Relaxed structures from a DFT study of AlCl3 adsorbed on Al/Sc-terminated Al3Sc(111) precovered with 16.4 Al per nm²

They can include metastable forms and reference structures, such as a clean host or a free molecule. Learned potentials proposed many of the starting structures, and made any amorphous part.

A slab (Al68Cl3Sc16), relaxed in rev-vdW-DF2 with the first 32 atoms held:
87
Lattice="11.5808 0 0 -5.7904 10.0292 0 0 0 27.5" pbc="T T F"
Sc 0 0 6
Al 2.895 0 6
Sc 5.79 0 6
Al 8.686 0 6
Al -1.448 2.507 6
Al 1.448 2.507 6
Al 4.343 2.507 6
Al 7.238 2.507 6
Sc -2.895 5.015 6
Al 0 5.015 6
Sc 2.895 5.015 6
Al 5.79 5.015 6
Al -4.343 7.522 6
Al -1.448 7.522 6
Al 1.448 7.522 6
Al 4.343 7.522 6
Al 1.448 0.836 8.364
Al 4.343 0.836 8.364
Al 7.238 0.836 8.364
Al 10.133 0.836 8.364
Sc 0 3.343 8.364
Al 2.895 3.343 8.364
Sc 5.79 3.343 8.364
Al 8.686 3.343 8.364
Al -1.448 5.85 8.364
Al 1.448 5.85 8.364
Al 4.343 5.85 8.364
Al 7.238 5.85 8.364
Sc -2.895 8.358 8.364
Al 0 8.358 8.364
Sc 2.895 8.358 8.364
Al 5.79 8.358 8.364
Al 0.001 1.684 10.725
Al 5.791 1.707 10.704
Sc 8.69 1.671 10.735
Al 4.331 4.197 10.709
Al 2.877 6.702 10.74
Al -4.329 9.185 10.725
Al -1.484 9.188 10.715
Al 1.434 9.189 10.708
Al 4.331 9.19 10.698
Sc 2.878 1.678 10.774
Al -1.463 4.191 10.791
Al 1.434 4.182 10.756
Al 7.251 4.181 10.795
Al -2.897 6.658 10.768
Sc -0.002 6.686 10.771
Sc 5.78 6.693 10.766
Sc 5.744 0.048 12.967
Al 8.631 0.004 13.041
Al 4.365 2.576 13.04
Sc 5.769 9.992 12.991
Al -1.4 2.488 13.116
Al 5.819 4.998 13.146
Sc 2.933 5.05 13.069
Al -4.345 7.531 13.128
Al -1.452 7.536 13.127
Al 0.07 5.043 13.191
Al 4.302 7.567 13.152
Al 2.875 0.001 13.277
Al 1.433 2.475 13.304
Al 7.239 2.502 13.281
Sc -2.861 5.008 13.322
Al 1.424 7.559 13.316
Al 7.147 0.458 15.391
Al 4.634 1.385 15.385
Al -0.767 8.822 15.389
Al -0.331 3.686 15.536
Al 4.406 4.082 15.469
Al -2.945 7.252 15.522
Al 6.244 8.406 15.531
Al 3.821 9.474 15.467
Al 0.168 1.083 15.67
Al 9.094 2.24 15.654
Al 6.579 5.626 15.711
Al 4.053 6.781 15.731
Al 1.874 5.286 15.807
Al -0.583 6.24 15.805
Al 2.229 2.639 16.013
Al -3.173 9.911 16.436
Al 1.597 7.953 16.47
Al 6.671 2.949 16.565
Al -2.693 4.767 16.669
Al 5.531 0.209 17.712
Cl -2.298 9.847 18.746
Cl 6.184 2.162 18.808
Cl 1.104 8.687 18.775

A slab (Al68Cl3Sc16), relaxed in rev-vdW-DF2 with the first 32 atoms held:
87
Lattice="11.5808 0 0 -5.7904 10.0292 0 0 0 27.5" pbc="T T F"
Sc 0 0 6
Al 2.895 0 6
Sc 5.79 0 6
Al 8.686 0 6
Al -1.448 2.507 6
Al 1.448 2.507 6
Al 4.343 2.507 6
Al 7.238 2.507 6
Sc -2.895 5.015 6
Al 0 5.015 6
Sc 2.895 5.015 6
Al 5.79 5.015 6
Al -4.343 7.522 6
Al -1.448 7.522 6
Al 1.448 7.522 6
Al 4.343 7.522 6
Al 1.448 0.836 8.364
Al 4.343 0.836 8.364
Al 7.238 0.836 8.364
Al 10.133 0.836 8.364
Sc 0 3.343 8.364
Al 2.895 3.343 8.364
Sc 5.79 3.343 8.364
Al 8.686 3.343 8.364
Al -1.448 5.85 8.364
Al 1.448 5.85 8.364
Al 4.343 5.85 8.364
Al 7.238 5.85 8.364
Sc -2.895 8.358 8.364
Al 0 8.358 8.364
Sc 2.895 8.358 8.364
Al 5.79 8.358 8.364
Al 0.001 1.694 10.742
Sc 2.885 1.678 10.745
Al 5.788 1.683 10.738
Al 1.418 4.173 10.73
Al 4.333 4.186 10.686
Al 2.88 6.712 10.705
Sc 5.783 6.684 10.719
Al -4.334 9.19 10.722
Al -1.468 9.187 10.737
Al 1.438 9.2 10.737
Al 4.332 9.203 10.732
Sc 8.682 1.673 10.769
Al -1.48 4.19 10.785
Al 7.252 4.175 10.785
Al -2.898 6.666 10.783
Sc -0.014 6.694 10.777
Sc 0.028 0.001 13.033
Al 5.785 4.967 13.05
Sc 2.919 5.055 12.995
Al -1.395 2.494 13.145
Al 4.358 2.56 13.068
Al 0.044 5.009 13.112
Al 1.47 7.52 13.148
Al 7.207 7.514 13.086
Al 4.348 7.563 13.099
Al -2.875 10.027 13.129
Sc -0.031 10.02 13.066
Al 8.656 0.006 13.182
Al 1.473 2.512 13.28
Al 7.19 2.491 13.285
Al -1.435 7.498 13.261
Sc 8.686 4.992 13.359
Al -0.721 3.987 15.523
Al 4.005 4.162 15.47
Al 1.517 5.37 15.48
Al -3.228 7.315 15.541
Al 5.845 8.382 15.49
Al 6.845 0.741 15.639
Al -0.335 1.351 15.569
Al 4.304 1.559 15.554
Al 8.733 2.535 15.607
Al 6.33 5.661 15.576
Al 3.722 6.833 15.636
Al -1.22 9.022 15.553
Al 2.036 0.122 15.684
Al 1.286 8.1 15.803
Al 3.502 9.644 15.855
Al 1.772 2.771 16.353
Al -0.826 6.503 16.352
Al 6.314 3.196 16.684
Al 8.616 4.929 16.788
Al 3.583 4.457 18.031
Cl 1.961 2.979 18.745
Cl 5.468 3.385 18.889
Cl 3.344 6.228 19.206

A slab (Al68Cl3Sc16), relaxed in rev-vdW-DF2 with the first 32 atoms held:
87
Lattice="11.5808 0 0 -5.7904 10.0292 0 0 0 27.5" pbc="T T F"
Sc 0 0 6
Al 2.895 0 6
Sc 5.79 0 6
Al 8.686 0 6
Al -1.448 2.507 6
Al 1.448 2.507 6
Al 4.343 2.507 6
Al 7.238 2.507 6
Sc -2.895 5.015 6
Al 0 5.015 6
Sc 2.895 5.015 6
Al 5.79 5.015 6
Al -4.343 7.522 6
Al -1.448 7.522 6
Al 1.448 7.522 6
Al 4.343 7.522 6
Al 1.448 0.836 8.364
Al 4.343 0.836 8.364
Al 7.238 0.836 8.364
Al 10.133 0.836 8.364
Sc 0 3.343 8.364
Al 2.895 3.343 8.364
Sc 5.79 3.343 8.364
Al 8.686 3.343 8.364
Al -1.448 5.85 8.364
Al 1.448 5.85 8.364
Al 4.343 5.85 8.364
Al 7.238 5.85 8.364
Sc -2.895 8.358 8.364
Al 0 8.358 8.364
Sc 2.895 8.358 8.364
Al 5.79 8.358 8.364
Sc 2.889 1.684 10.73
Al 5.794 1.674 10.711
Al 1.416 4.182 10.724
Al 4.339 4.182 10.693
Al 7.224 4.167 10.745
Al -2.91 6.682 10.719
Al 2.89 6.719 10.732
Al -1.479 9.188 10.71
Al 1.459 9.183 10.72
Al -0.009 1.668 10.789
Sc 8.679 1.675 10.776
Al -1.451 4.178 10.753
Sc -0.004 6.686 10.775
Sc 5.789 6.688 10.76
Al -4.359 9.217 10.796
Al 4.367 9.214 10.767
Al 4.356 2.481 13.043
Sc 2.915 5.024 12.989
Sc -0.017 9.988 12.986
Al 10.059 2.549 13.133
Al 1.441 2.57 13.127
Al 5.751 4.961 13.131
Sc 8.624 5.038 13.089
Al -1.507 7.518 13.076
Al 4.337 7.524 13.136
Al 2.874 10.019 13.096
Al 2.894 0.015 13.227
Al -4.343 7.582 13.157
Sc -0.014 0.054 13.345
Al 0.023 5.029 13.265
Al 1.458 7.515 13.284
Al 7.218 2.475 13.377
Al 7.231 0.071 15.409
Al 4.669 0.948 15.411
Al -0.598 8.343 15.42
Al -0.247 2.663 15.467
Al 4.238 3.585 15.478
Al 3.961 6.253 15.534
Al -2.874 6.795 15.476
Al 3.834 8.924 15.487
Al 1.742 4.524 15.596
Al 2.145 1.707 15.652
Al 8.849 3.788 15.684
Al 6.513 5.12 15.741
Al 6.237 7.861 15.677
Al -0.601 5.571 15.977
Al 1.65 7.318 16.444
Al 9.303 1.318 16.588
Al 6.626 2.452 16.582
Al -3.019 9.273 16.611
Al 0.138 0.233 16.732
Al -0.088 9.726 17.736
Cl 1.333 8.211 18.755
Cl -2.082 9.231 18.842
Cl 6.224 1.685 18.865

A slab (Al68Cl3Sc16), relaxed in rev-vdW-DF2 with the first 32 atoms held:
87
Lattice="11.5808 0 0 -5.7904 10.0292 0 0 0 27.5" pbc="T T F"
Sc 0 0 6
Al 2.895 0 6
Sc 5.79 0 6
Al 8.686 0 6
Al -1.448 2.507 6
Al 1.448 2.507 6
Al 4.343 2.507 6
Al 7.238 2.507 6
Sc -2.895 5.015 6
Al 0 5.015 6
Sc 2.895 5.015 6
Al 5.79 5.015 6
Al -4.343 7.522 6
Al -1.448 7.522 6
Al 1.448 7.522 6
Al 4.343 7.522 6
Al 1.448 0.836 8.364
Al 4.343 0.836 8.364
Al 7.238 0.836 8.364
Al 10.133 0.836 8.364
Sc 0 3.343 8.364
Al 2.895 3.343 8.364
Sc 5.79 3.343 8.364
Al 8.686 3.343 8.364
Al -1.448 5.85 8.364
Al 1.448 5.85 8.364
Al 4.343 5.85 8.364
Al 7.238 5.85 8.364
Sc -2.895 8.358 8.364
Al 0 8.358 8.364
Sc 2.895 8.358 8.364
Al 5.79 8.358 8.364
Al 0.003 1.684 10.716
Al 5.789 1.702 10.72
Sc 8.692 1.673 10.737
Al 1.431 4.178 10.737
Al 4.339 4.185 10.697
Al 2.874 6.706 10.722
Sc 5.78 6.687 10.731
Al -4.329 9.187 10.72
Al -1.477 9.197 10.726
Al 1.426 9.197 10.712
Al 4.325 9.192 10.698
Sc 2.88 1.68 10.786
Al -1.461 4.194 10.805
Al 7.261 4.18 10.787
Al -2.891 6.665 10.785
Sc -0.004 6.693 10.793
Sc 5.754 0.036 13.009
Al 8.623 0.011 13.047
Sc 2.93 5.04 13.017
Sc 5.765 10.003 12.984
Al -1.393 2.491 13.134
Al 4.364 2.558 13.07
Al 5.809 4.987 13.075
Al 7.213 7.526 13.085
Al 4.318 7.559 13.117
Al 2.889 0.01 13.236
Al 0.07 5.011 13.193
Al -1.453 7.567 13.188
Al 1.444 2.486 13.305
Al 7.233 2.499 13.256
Sc -2.862 5.015 13.347
Al 1.436 7.534 13.271
Al 4.314 4.147 15.426
Al 7.077 0.604 15.517
Al 4.563 1.504 15.513
Al -3.047 7.337 15.505
Al 6.103 8.405 15.481
Al 3.741 9.56 15.49
Al -0.011 1.221 15.572
Al 8.938 2.446 15.569
Al 6.523 5.648 15.584
Al -0.925 8.958 15.593
Al -0.419 3.799 15.651
Al 1.806 5.319 15.725
Al -0.645 6.364 15.658
Al 3.987 6.816 15.704
Al 2.391 0.003 16.052
Al 2.118 2.708 16.066
Al 1.531 7.982 16.083
Al 6.539 3.074 16.604
Al -2.702 4.907 16.721
Cl 6.302 3.18 18.891
Al 7.659 5.119 18.995
Cl 6.208 6.713 19.008
Cl -2.798 4.895 20.776

A slab (Al68Cl3Sc16), relaxed in rev-vdW-DF2 with the first 32 atoms held:
87
Lattice="11.5808 0 0 -5.7904 10.0292 0 0 0 27.5" pbc="T T F"
Sc 0 0 6
Al 2.895 0 6
Sc 5.79 0 6
Al 8.686 0 6
Al -1.448 2.507 6
Al 1.448 2.507 6
Al 4.343 2.507 6
Al 7.238 2.507 6
Sc -2.895 5.015 6
Al 0 5.015 6
Sc 2.895 5.015 6
Al 5.79 5.015 6
Al -4.343 7.522 6
Al -1.448 7.522 6
Al 1.448 7.522 6
Al 4.343 7.522 6
Al 1.448 0.836 8.364
Al 4.343 0.836 8.364
Al 7.238 0.836 8.364
Al 10.133 0.836 8.364
Sc 0 3.343 8.364
Al 2.895 3.343 8.364
Sc 5.79 3.343 8.364
Al 8.686 3.343 8.364
Al -1.448 5.85 8.364
Al 1.448 5.85 8.364
Al 4.343 5.85 8.364
Al 7.238 5.85 8.364
Sc -2.895 8.358 8.364
Al 0 8.358 8.364
Sc 2.895 8.358 8.364
Al 5.79 8.358 8.364
Al -0.005 1.69 10.741
Al 5.786 1.683 10.717
Sc 8.684 1.662 10.727
Al 1.421 4.181 10.733
Al 4.337 4.188 10.707
Sc 0.001 6.696 10.746
Al 2.883 6.712 10.72
Al -4.345 9.193 10.737
Al -1.47 9.199 10.709
Al 1.44 9.193 10.738
Al 4.343 9.196 10.728
Sc 2.876 1.694 10.767
Al -1.483 4.197 10.773
Al 7.248 4.17 10.805
Al -2.899 6.67 10.793
Sc 5.782 6.679 10.765
Sc 5.717 0.012 13.042
Sc 2.906 5.053 13.011
Al 8.618 0.027 13.111
Al -1.399 2.526 13.079
Al 4.352 2.565 13.077
Al 0.014 4.967 13.123
Al -1.476 7.527 13.136
Al 7.206 7.525 13.146
Al 4.316 7.569 13.145
Al -2.904 10.016 13.077
Sc 5.786 10.028 13.07
Al 7.209 2.49 13.217
Al 5.778 4.98 13.156
Al 1.412 7.534 13.209
Al 1.452 2.535 13.361
Sc 8.675 5.007 13.373
Al 7.051 0.59 15.516
Al 4.441 1.34 15.486
Al -0.221 1.469 15.535
Al 8.899 2.612 15.472
Al 4.073 3.957 15.465
Al -0.875 6.079 15.508
Al 5.824 8.27 15.539
Al -1.04 8.772 15.541
Al 1.516 4.915 15.553
Al 3.666 6.647 15.583
Al -3.231 7.277 15.649
Al -3.743 10.007 15.594
Al 3.619 9.569 15.66
Al 6.243 5.605 15.809
Al 1.351 7.83 16.027
Al 2.049 2.466 16.641
Al 6.486 3.027 16.569
Al -0.561 3.754 16.908
Al 8.615 4.895 16.877
Al 4.603 1.003 18.064
Cl 2.656 1.947 18.892
Cl 6.05 2.628 18.863
Cl -0.846 9.276 19.227
